First-principles data

GGA-PBEsol predicts that PbSnSe2 [Pmmm, #47] (in the PbSnS2 lattice) has a bulk elastic modulus of 82 GPa. SevenNet-l3i5 (machine-learned potential) gives SnCd2Se2Te [P-3m1] a bulk elastic modulus of 53 GPa. PET-OMat-S (machine-learned potential) predicts that PdNi2 [P-3m1, #164] has a bulk elastic modulus of 187 GPa. PET-OMAD-S (machine-learned potential) gives Ti3HfCN3 [R3m] a bulk elastic modulus of 250 GPa. GGA-PBE gives half-Heusler lithium zinc arsenide a bulk elastic modulus of 55 GPa. SevenNet-0 (machine-learned potential) predicts that Sc2Se2Te [I-4m2, #119] (remark: doubtful: the cell is unstable against strain in DFT) has a bulk elastic modulus of 52 GPa. MACE-MPA-0 (machine-learned potential) predicts that PbCNi3 [Pm-3m, #221] (in the MgCNi3 lattice) has a bulk elastic modulus of 272 GPa. GGA-PBE predicts that YScInN3 [P3m1] has a bulk elastic modulus of 170 GPa. GGA-PBE gives GaAlAsSb [R3m] a bulk elastic modulus of 52 GPa. PET-OMat-S (machine-learned potential) predicts that Y2CN [R-3m] has a bulk elastic modulus of 131 GPa. GGA-PBE predicts that cesium (Cs) [Fm-3m, #225] has a bulk elastic modulus of 6 GPa. Measurements on Cs (Im-3m) find a bulk modulus of 2 GPa (298 K, isothermal). PET-OMat-S (machine-learned potential) predicts that RhPt2Pd2Au3 [P2/m, #10] has a bulk elastic modulus of 176 GPa.